Ga2 Ir1 Mn1 in I4/mmm, (112) slab by r2SCAN -> work function φ 4.5 eV